{"formula": "CoAgSn6 intermetallic", "sg": "R-3, No. 148", "xc": "DFT (PBEsol)", "lowest zone-center optical phonon frequency (negative if imaginary) [1/cm]": 31.66}